Computed values

GeF2 (Pnma), +3% biaxial strain in the (010) plane by PBE+D3(BJ) -> computed smallest direct gap 4.364 eV
GeSi7 (P-43m), +1% uniaxial strain along [111] by HSE06@PBE -> computed smallest direct gap 0.938 eV
Ca2TiSiO6 (P4/mmm), -2.25% uniaxial strain along [001] by r2SCAN meta-GGA -> computed smallest direct gap 2.779 eV
SnSSe, sheet by HSEsol -> computed smallest direct gap 2.195 eV
InGa4AlP6 (indium gallium aluminum phosphide) (Cm), biaxially strained by +0.5% in the (100) plane by HSE06@PBE -> computed smallest direct gap 2.141 eV
NaLi2CuTiSe4 (P-42m) by r2SCAN meta-GGA -> computed smallest direct gap 2.074 eV
ZnSe (zinc selenide) (P63mc), in the unit cell of ZnS by HSE06@PBE -> computed smallest direct gap 2.954 eV [experimental value: unstrained ZnSe (wurtzite, P63mc): band gap = 2.83 eV (300 K, direct)]
2H delafossite InCuO2, biaxially strained by +0.8% in the (11-20) plane by DFT-LDA -> computed smallest direct gap 0.605 eV
InGaAlP3 (indium gallium aluminum phosphide) (P3m1) by HSE06 hybrid DFT -> computed smallest direct gap 1.699 eV
CaCl2 (calcium chloride) (Pnnm), in the unit cell of CaBr2 by PW91 -> computed smallest direct gap 5.201 eV [experimental value: unstrained CaCl2 (Pnnm): band gap = 10.5 eV (single crystal, XPS and quantum yield)]
SiC (P-6m2) by GGA-PBE -> computed smallest direct gap 2.127 eV [experimental value: SiC (cubic, F-43m): smallest direct gap = 6.0 eV (300 K)]
Li2TaNbO6 (lithium tantalum niobium oxide) (R-3), under uniaxial strain of -2% in the [1-100] direction by HSE06@PBE -> computed smallest direct gap 4.947 eV